Simulation summary

When SiH<sub>3</sub>Cl* → SiH<sub>2</sub>Cl* + H* on the Ni-terminated (100) surface of δ-Ni<sub>2</sub>Si (b < a < c setting) with 2.9 PF<sub>3</sub>/nm² preadsorbed (1.05 nm² cell) is calculated with harmonic transition-state theory on rev-vdW-DF2 (remark: this method missed its lab check on clean surfaces' barriers), the log10 of the reaction probability per collision from the gas (300 °C, if the layer doesn't block it) is 0.0.

We ran transition-state theory on ωB97M-V//PBE0-D3(BJ) with Lindemann falloff on the gas-phase reaction CH3CH2NH2 → C2H4 + NH3 (remark: this method missed its lab check on main-group rates) and found that its log10 of the rate constant in s⁻¹ (300 °C, in 100 Pa of N2) is -12.4.

We ran harmonic transition-state theory on r2SCAN+rVV10//rev-vdW-DF2 on RuF₅* dissociation to RuF₄* + F* on the Ru/Si termination of CsCl-type RuSi(110), F-precovered at 10.3 nm⁻² (0.97 nm² cell) (remark: the same calculation in rev-vdW-DF2 missed its lab check on clean surfaces' barriers; the layer has a lower arrangement that the search missed; the surface itself rearranges; counts from the reactant's rearranged layer; the top may be too high, as its layer is in a higher form than the reactant's; the search may have missed a lower arrangement of the layer; may include a further rebuilding of the surface; the layer is metastable; any barrier to entering the layer is left out; no saddle was found on the path; may be too fast, as any rise to the separated fragments isn't counted) and found that its log10 of the reaction probability per collision from the gas (300 °C, if the layer doesn't block it) is 0.0.

We ran HSE06 on La<sub>Zr</sub>-Nb<sub>Zr</sub> in m-ZrO<sub>2</sub> (in its lowest form at each charge) (remark: its two charges lie on unlike sites or axes; not checked against measurements) and found that its transition level above valence band (0/-1) is 4.03 eV, its pressure coefficient of the transition level's height above the valence band (0/-1) is 4 meV/GPa and its pressure coefficient of the transition level's depth below the conduction band (0/-1) is -8 meV/GPa.

We ran ωB97M-V without VV10//ωB97X-D3(BJ) on gaseous Y(vinyl)3 (name: trivinylyttrium) and found that its dipole moment is 0.12 D.

We ran HSE06 on r2SCAN geometries on an In atom (bonded to 6 O; 3.79 Å from the defect) at an O vacancy holding one H (charge -1; as H on metal; the missing O was bonded to 1 In, 1 Ga and 1 Zn; nearest metals Ga at 1.5 Å, In at 1.9 Å, Zn at 2.4 Å, Ga at 3.4 Å and Ga at 3.6 Å) in a-InGaZnO (In:Ga:Zn = 2:1:1) (remark: such values missed their lab check, which had only other elements; a learned potential made the glass; it may ionize in a larger cell; metals trap two of the electrons, and in HSE06 such forms are almost never as stable as charge +1) and found that its quadrupole coupling C_Q of ¹¹⁵In is 120 MHz.

When an O atom (bonded to 1 In, 1 Ga and 1 Zn; to 2 In, 1 Ga and 1 Zn without the defect; 2.78 Å from the defect) at an O vacancy holding one H (charge +1; as H on metal; the missing O was bonded to 1 In, 1 Ga and 1 Zn; nearest metals Zn at 1.8 Å, In at 2.0 Å, Ga at 2.5 Å, Ga at 3.3 Å and In at 3.7 Å) in amorphous InGaZnO4 (cooled at 3 K/ps) is calculated with LAK on r2SCAN geometries (remark: such values missed their lab check; a learned potential made the glass), the quadrupole coupling C_Q of ¹⁷O is 4.22 MHz.

We ran HSE06 on B on Ga's site next to S on N's site in wurtzite GaN (space group P63mc) (in its lowest form at each charge) (remark: not checked against measurements) and found that its relaxation volume (charge +1, Fermi level at the valence band top) is -0.1 Å³, its relaxation volume (charge +1, Fermi level at the conduction band bottom) is 6.0 Å³, its slope of the formation energy with tensile biaxial strain in the (001) plane (charge +1, Fermi level at the valence band top) is -38 meV/%, its slope of the formation energy with tensile strain under uniaxial stress along [100] (charge +1, Fermi level at the valence band top, minimum over orientations) is -34 meV/% and its slope of the formation energy with tensile strain under uniaxial stress along [100] (charge +1, Fermi level at the valence band top, maximum over orientations) is 31 meV/%.

We ran r²SCAN on an O atom (bonded to 1 In and 2 Ga; 3.89 Å from the defect) at an O vacancy holding two H (charge 0; as two H on metals; the missing O was bonded to 4 In; nearest metals In at 2.1 Å, In at 2.2 Å, In at 2.5 Å, In at 2.5 Å and Ga at 3.6 Å) in a-InGaZnO (In:Ga:Zn = 3:1:2) (remark: not checked against measurements; a learned potential made the glass; with the core hole its sign may differ) and found that its initial-state O 1s binding-energy shift (relative to its element's mean in the defect-free film) is 0.21 eV and its initial-state O 1s binding-energy shift (relative to the same atom without the defect) is 0.09 eV.

We ran HSE06-D3(BJ)//r2SCAN+rVV10 on the etch step (*As)2(*AsBr)GaBr → the surface without it + GaBr(g) (GaBr leaving; once the site has reacted with 1 Br2) on pristine GaAs(110) (1.35 nm² cell) (remark: a structure isn't fully relaxed; it's only for a move to another site; its electronic state is in doubt; its k-points omit Γ, so the gap may be too wide; the saddle may be that of another motion) and found that its computed gap of the thin slab with its surface states (at the transition state) is 0.42 eV.

When the reaction Sn(CF3COO)3* + F* + CF3COOH(g) → Sn(CF3COO)4* + HF(g) at a top Sn atom (originally bonded to 6 F) on SnF<sub>4</sub> surface with (001) orientation (1.65 nm² cell) is calculated with RPBE//r2SCAN+rVV10 (remark: not checked against measurements; a state may be metastable), the reaction energy of the ligand's uptake is 1.26 eV.

We ran r²SCAN on an In atom (with a share of the trapped electrons; neighbours O at 2.15, 2.17, 2.29 and 2.44 Å; nearest metal Zn at 2.75 Å; 3.81 Å from the defect) at interstitial H (charge -1; as a hydroxyl; nearest metals Zn at 2.4 Å, Ga at 2.4 Å, Ga at 2.5 Å, Ga at 2.7 Å and In at 2.9 Å) in a-InGaZnO (In:Ga:Zn = 3:2:1) (remark: such values missed their lab check, which had only other elements; a learned potential made the glass; metals trap two of the electrons, and in HSE06 such forms are almost never as stable as charge +1; includes a lasting rearrangement of the glass) and found that its quadrupole coupling C_Q of ¹¹⁵In is -234 MHz and its field-gradient asymmetry η is 0.12.

We ran r²SCAN on a Zn atom (bonded to 4 O; 3.48 Å from the defect) at an O vacancy (charge 0; the missing O was bonded to 4 Zn; nearest metals Zn at 1.7 Å, Zn at 1.8 Å, Zn at 1.9 Å, Zn at 2.1 Å and Zn at 3.2 Å) in amorphous indium-zinc oxide (1:5 In:Zn) (remark: such values missed their lab check; a learned potential made the glass; it may ionize in a larger cell) and found that its quadrupole coupling C_Q of ⁶⁷Zn is -15.9 MHz and its field-gradient asymmetry η is 0.56.

We ran r²SCAN on an In atom (bonded to 6 O; 3.59 Å from the defect) at an O vacancy holding one H (charge +1; as H on metal; the missing O was bonded to 4 In; nearest metals In at 1.9 Å, In at 2.2 Å, In at 2.2 Å, In at 2.7 Å and In at 3.4 Å) in In<sub>2</sub>O<sub>3</sub> in the amorphous state (remark: not checked against measurements; a learned potential made the glass; without the cell's charged background, about 0.2 eV higher per unit of positive charge; with the core hole its sign may differ) and found that its initial-state In 1s binding-energy shift (relative to its element's mean in the defect-free film) is -0.04 eV and its initial-state In 1s binding-energy shift (relative to the same atom without the defect) is 0.04 eV.

When a La<sub>Cd</sub> center in cubic CdTe is calculated with r2SCAN+rVV10 with HSE06 band edges (remark: this method missed its lab check), the highest stable charge is 1 e and the lowest stable charge is 0.00 e.

When N<sub>2</sub>H<sub>4</sub>* + CH<sub>3</sub>O* -> CH<sub>3</sub>OH* + NH<sub>2</sub>NH* on Hf/N-terminated HfN (100) is calculated with RPBE//rev-vdW-DF2 (remark: not checked against measurements), the reaction energy (each species adsorbed separately) is 0.69 eV.

When the cleavage of the Zn–O bond in the Zn(OH)(H<sub>2</sub>O)<sub>2</sub>–OZn(OH)(H<sub>2</sub>O)<sub>2</sub> cluster (a model of In, Ga, Zn or Sn oxide, e.g. IGZO or ITO) by aqueous HF<sub>2</sub>⁻ (3 further explicit waters, etchant at 1 mol/L, a path on which the metal first binds the new group) is calculated with ωB97M-V/SMD//B3LYP-D4 (remark: this method missed its lab check; includes the metal's uptake of water; the metal may hold too few waters; forms with a further bridge, which can be much lower, were left out), the electronic energy of the first intermediate relative to the separated reactants (with the bond whole and a new group other than water on the metal) is -126.1 kJ/mol, the electronic energy of the second transition state relative to the separated reactants (Zn-F forms) is -97.6 kJ/mol, the electronic energy of the second intermediate relative to the separated reactants (with the bond whole and a new group other than water on the metal) is -118.9 kJ/mol and the electronic energy of the third transition state relative to the separated reactants (Zn-O forms and Zn-O breaks) is -79.7 kJ/mol.

When inward diffusion of F at γ-TiAl(110) terminated by Al (indices of the four-atom cell, the most weakly bound atom of an adsorbed layer of 10.2 F atoms/nm² (7 per cell), with the others left on the surface, from its most stable site up to 2.15 Å deep to that 2.15 to 5 Å deep) is calculated with RPBE on rescaled rev-vdW-DF2 geometries (remark: not checked against measurements; metastable, as a structure with another adatom moved lies lower; a whole plane shifted sideways, so it may depend on the slab's size; not the effective barrier, as the route passes a lower minimum that would trap the atom), the energy of the saddle point relative to the starting site (without zero-point energy) is 0.34 eV.

We ran optB88-vdW//rev-vdW-DF2 on the dissociation of adsorbed CCHCHCHCHC into adsorbed CCHCHCCHC and H on Mo/Si-terminated tetragonal MoSi<sub>2</sub>(110) (remark: the same calculation in rev-vdW-DF2 missed its lab check; the barrier may be too low, as DFT didn't follow the whole path) and found that its activation barrier from the adsorbed reactant is 0.99 eV.

When the reaction O-H* + Cu(acac)2 → O-Cu(acac)* + Hacac (first ligand exchange) on hydroxylated m-HfO<sub>2</sub>(-111) (2.3 terminal OH nm⁻², 2.3 bridging OH nm⁻²) (1.31 nm² cell) is calculated with RPBE//r2SCAN+rVV10 (remark: not checked against measurements), the adsorption energy before reaction (negative if bound) is 0.40 eV, the reaction energy (from the separated reactants to the separated products) is 1.09 eV, the reaction energy (from the separated reactants to the separated products, at the best site found) is 0.33 eV, the reaction energy (from the separated reactants to the adsorbed products, before desorption) is 1.40 eV and the desorption energy of the gaseous product is -0.31 eV.

We ran LDA on (Mg, Ta) co-doped layered hexagonal GaN with 4.17% Mg and 2.08% Ta on the cation sites, layers held flat (stress-free, one quasi-random Ga45Mg2TaN48 cell) (remark: not checked against measurements) and found that its lattice constant a is 3.294 Å and its lattice constant c is 4.653 Å.

When a Zn atom (bonded to 5 O; 3.32 Å from the defect) at an O vacancy holding two H (charge 0; as two H on metals; the missing O was bonded to 1 In, 2 Ga and 1 Zn; nearest metals Ga at 2.0 Å, Ga at 2.2 Å, In at 2.3 Å, Zn at 2.8 Å and Ga at 3.4 Å) in a-InGaZnO (In:Ga:Zn = 2:3:1) is calculated with LAK on r2SCAN geometries (remark: such values missed their lab check; a learned potential made the glass), the quadrupole coupling C_Q of ⁶⁷Zn is 21.0 MHz.

We ran transition-state theory on rev-vdW-DF2//r2SCAN+rVV10 on the reaction Si-H* + SbCl3 → Si-SbCl2* + HCl (ligand exchange on a hydrogen-ended surface) on silicon (100)-(2×1) surface, dimer dangling bonds each saturated by one H (1.18 nm² cell) (remark: not checked against measurements; a lower path may exist) and found that its log10 of the rate constant of crossing the barrier in s⁻¹ (from the adsorbed state, 300 °C) is -1.2 and its log10 of the rate constant of crossing the barrier in s⁻¹ (from the adsorbed state, 400 °C) is 1.0.

We ran LDA on a perovskite SrHfO<sub>3</sub> supercell of 8 formula units with 2 Sr replaced by Bi and another 1 Sr removed (lowest arrangement found, stress-free, space group Pm, pseudocubic axes a ≤ b ≤ c) (remark: not checked against measurements; includes local shifts around the defects) and found that its mean polar displacement of Hf along a is 0.000 Å, its mean polar displacement of Hf along b is 0.019 Å and its mean polar displacement of Hf along c is 0.041 Å.

When an O atom (neighbours Ga at 1.87 Å (which has 4 O), Ga at 1.90 Å (4 O), Ga at 2.03 Å (3 O); 2.57 Å from the defect) at an O vacancy holding one H (charge -1; as H on metal; the missing O was bonded to 1 In and 2 Ga; nearest metals In at 1.9 Å, Ga at 2.0 Å, Ga at 2.8 Å, Ga at 3.5 Å and Ga at 3.6 Å) in amorphous In-Ga oxide (In:Ga = 1:5) is calculated with HSE06 on r2SCAN geometries (remark: such values missed their lab check; a learned potential made the glass; it may ionize in a larger cell; metals trap two of the electrons, and in HSE06 such forms are almost never as stable as charge +1), the quadrupole coupling C_Q of ¹⁷O is 5.01 MHz and the field-gradient asymmetry η is 0.44.

We ran r2SCAN+rVV10 on the band of the antisymmetric Mo-Cl stretch of Cl bonded to Mo (one mode per cell) at the reacting site before the step O-MoCl4* + BEt3 → O-MoEtCl3* + BEt2Cl (earlier: MoCl5 binds at O-H and loses Cl as HCl) on α-cristobalite SiO<sub>2</sub>(101) surface with 4.9 single silanol groups per nm² (1.6 nm² cell) (remark: not checked against measurements; less sure, as it couples to atoms that were held) and found that its infrared intensity (per cell, field normal to the surface) is 3.2 km/mol.

When a Si atom (bonded to 1 H at 1.49 Å, 2 Si at 2.35 Å and 1 Ge at 2.40 Å; bonded to the added H; 1.5 Å into the Si0.75Ge0.25 from the Si0.75Ge0.25/SiO2 interface at the channel's upper face) at a Si vacancy with added H (charge -1; 2.6 Å into the Si0.75Ge0.25 from the Si0.75Ge0.25/SiO2 interface at the channel's upper face) in a stack of HfO<sub>2</sub>/SiO<sub>2</sub> gate stack on Si<sub>0.75</sub>Ge<sub>0.25</sub>(001) biaxially strained to Si is calculated with HSE06 ΔSCF (remark: atoms' shifts narrowly missed their lab check; one small model of the interface; the alloy is an ordered stand-in; the frozen core made Si's shifts 12% too large in test molecules), the core-level Si 2p binding-energy shift (relative to the same atom without the defect) is -0.32 eV.

We ran HSE06-D3(BJ) on r2SCAN+rVV10 geometries on Se/1H-WS<sub>2</sub> (one Se atom, pristine free-standing monolayer) (remark: r2SCAN+rVV10 missed the one such barrier measured; bonds of the sheet break open; new bonds form within the sheet; the atom probably desorbs more easily than it passes; partly strain, at r2SCAN+rVV10's lattice constant) and found that its barrier to pass through the sheet from where it lands is 7.28 eV.

When GaN (wurtzite), Gd content 33.3% of cation sites ((0001) film at 0% biaxial strain, one quasi-random Ga32Gd16N48 cell, uniform polarization reversal through the layered hexagonal structure) is calculated with LDA (remark: the same calculation in r2SCAN+rVV10 missed its lab check; real films switch at far lower fields), the intrinsic coercive field from the path's steepest slope (forward) is 30.2 MV/cm and the intrinsic coercive field from the path's steepest slope (backward) is 30.7 MV/cm.

When zinc blende AlN with Mg on 6.25% of the cation sites and W on 2.08% of the cation sites (stress-free, one quasi-random Al44Mg3WN48 cell) is calculated with r²SCAN (remark: not checked against measurements), the energy relative to the wurtzite phase is 40.5 meV per formula unit.

We ran rev-vdW-DF2 on the reaction Ni(iPr-amd)2(g) + 5/2 [AlH(CH3)2]2(g) → NiAl3(s) + 2 Al(iPr-amd)(CH3)2(g) + CH3(g) + 5 CH4(g) (iPr-amd: N,N'-diisopropylacetamidinate) (remark: this method missed its lab check, putting depositions too far uphill) and found that its electronic reaction energy is -5.93 eV, its reaction free energy with each gas at 1 bar (200 °C) is -8.14 eV, its reaction free energy with each gas at 1 bar (300 °C) is -8.63 eV and its reaction free energy with each gas at 1 bar (400 °C) is -9.11 eV.

When one S atom on freestanding graphene bearing a divacancy whose 4 pore-rim carbon atoms have been exchanged for N is calculated with HSE06-D3(BJ) on r2SCAN+rVV10 geometries (remark: barely checked against measurements), the binding energy (at its deepest site, against the free atom, positive if bound) is 1.79 eV and the energy relative to an adatom on the pristine sheet (at its deepest site) is -1.26 eV.